As measured, Ca2H2O5Si (Pbca) has a refractive index of 1.614 (α-dicalcium silicate hydrate, orthorhombic, at 589 nm, least principal value). As measured, Ca2H2O5Si (hillebrandite, Cmc21) has a size of the birefringence of 0.007 (single crystal, at 589 nm). According to r²SCAN shifted to the HSE06 gap, alpha-C2SH (Ca2H2O5Si) has a refractive index n (λ → ∞) of 1.62, an electronic part of the relative permittivity (ε_el) of 2.64, a n at 589 nm of 1.64, a double refraction at long wavelengths of 0.015, an optical birefringence at 589 nm of 0.015 and a ν_d of 65.
According to r2SCAN meta-GGA, Ti2PtZn2 (I4/mmm) has an unscreened Drude plasma energy of 4.72 eV, a lowest bare plasma energy over all polarisations of 4.65 eV, a position of the lowest plasmon resonance of 13.29 eV, an absorptance averaged over the solar spectrum in the opaque limit of 43 %, a visible light transmission (VLT) through a 10 nm film of 24 % and a hyperbolic window width of 0.00 eV.
According to r²SCAN+SOC, FrCuThS3 (Cmcm) has a SOC-induced valence-band spin splitting of 0.00 meV, a VB spin-splitting coefficient α of 0.00 eV Å, a conduction band spin-splitting energy of 0.00 meV and a conduction band spin splitting parameter α_c of 0.00 eV Å.
At the r2SCAN meta-GGA level, HfZr2Ni2Pd2As4 (Pm) shows a Hf 5d orbital occupancy per atom of 3.0, a band center ε_5d − E_F of occupied Hf states of -3.22 eV, a Zr 4d orbital occupancy per atom of 3.2, a band center ε_4d − E_F of occupied Zr states of -3.04 eV, a Ni 3d orbital occupancy per atom of 8.9 and a band center ε_3d − E_F of occupied Ni states of -2.08 eV.
According to r2SCAN meta-GGA, Be17Os3 (Im-3, #204) has a total DOS at the Fermi energy calculated with SOC of 0.14 per eV per atom and a cohesive energy E_c including the spin-orbit interaction of 4.68 eV per atom.
At the r²SCAN+rVV10 shifted to the HSE06 gap level, CaNa2Se4Zn2 (C2/m, #12) shows a computed offset of the absorption onset above the band gap of 0.22 eV, a direct-transition absorption onset at α = 10 × 10⁴ cm⁻¹ of 4.02 eV, a direct absorption coefficient at 589 nm of 0.00 per μm and an ideal solar conversion efficiency of a 0.5 micron thick PV cell without phonon-assisted absorption of 7.1 %.
At the HSE06 hybrid DFT level, C16H16N2O2Pd (P21/c, #14) shows a computed band gap E_g of 3.00 eV.
According to r2SCAN meta-GGA, CK3O7PSr (P21/m, #11) has an average Bader charge of K of 0.87 e, an average Bader charge of Sr of 1.67 e, an average Bader charge of C of 2.32 e, an average Bader charge of P of 3.85 e and an average Bader charge of O of -1.49 e.
At the r2SCAN meta-GGA level, full-Heusler Fe2SiZr shows an incompressibility of 219 GPa.
According to r²SCAN+U, Co2PdRhO6 (R3) has a valence-band effective DOS at 300 K of 2.2e+20 cm^-3, a ΔE to next VB (same spin) of 0.02 eV and a ΔE to VB top of opposite spin of 0.18 eV.
According to r2SCAN meta-GGA, Rh2Si3Y2 (Cmcm, #63) has a ΔH_f of -1.01 eV per atom.
According to r²SCAN+rVV10, La3CoSb (Pm-3m) has a Fermi-level density of states of 0.64 per eV per atom.
At the r²SCAN+rVV10 level, AuSe3SrY (Cmcm, #63) shows an elastic modulus c44 of 3.8 GPa, an elastic modulus c55 of 25.8 GPa and an elastic modulus c66 of 30.8 GPa.
According to r2SCAN meta-GGA, Mo3O12Rb2Th (C2/c, #15) has an incompressibility of 34 GPa.
According to r2SCAN meta-GGA, CaGa4Y (P6/mmm, #191) has an average Bader volume of Ca of 15.3 Å³, an average Bader volume of Y of 16.8 Å³ and an average Bader volume of Ga of 24.8 Å³.
According to r²SCAN+rVV10, C4H13N3NiO6V2 (P-1, #2) has a N 2p orbital occupancy per atom of 4.0, a DOS-weighted average of E − E_VBM over occupied N 2p states of -5.78 eV, a H 1s orbital occupancy per atom of 0.6, a DOS-weighted average of E − E_VBM over occupied H 1s states of -6.35 eV, a Ni 3d orbital occupancy per atom of 8.3 and a DOS-weighted average of E − E_VBM over occupied Ni 3d states of -1.59 eV.